r2SCAN run on Ba1 N4 W1 Zr1 (P2_1/m) finished: average Bader charge of Ba = 1.52 e, average Bader charge of Zr = 2.37 e, average Bader charge of W = 2.33 e, average Bader charge of N = -1.56 e
r2SCAN+rVV10 run on Al1 Ca3 Na3 Sb4 (P6_3mc) finished: average Bader charge of Na = 0.81 e, average Bader charge of Ca = 1.41 e, average Bader charge of Al = 1.70 e, average Bader charge of Sb = -2.09 e
r2SCAN+rVV10 run on SiAs (R-3m) finished: average Bader charge of Si = 0.90 e, average Bader charge of As = -0.90 e
r2SCAN run on hexagonal Mn3Ge finished: average Bader charge of Mn = 0.28 e, average Bader charge of Ge = -0.84 e
r2SCAN+rVV10 run on Ag1 Sc1 Te2 (R-3m) finished: average Bader charge of Ag = 0.32 e, average Bader charge of Sc = 1.69 e, average Bader charge of Te = -1.00 e
r2SCAN run on Mo6Fe3NiN2 (P21) finished: average Bader charge of Mo = 0.64 e, average Bader charge of Fe = -0.07 e, average Bader charge of Ni = -0.56 e, average Bader charge of N = -1.55 e
r2SCAN run on In1 Nb1 O6 Sr2 (Fm-3m) finished: average Bader charge of Sr = 1.66 e, average Bader charge of In = 2.00 e, average Bader charge of Nb = 2.88 e, average Bader charge of O = -1.36 e
r2SCAN run on Ge1 Mg1 N4 Sr3 (Pnna) finished: average Bader charge of Sr = 1.46 e, average Bader charge of Mg = 1.66 e, average Bader charge of Ge = 1.75 e, average Bader charge of N = -1.95 e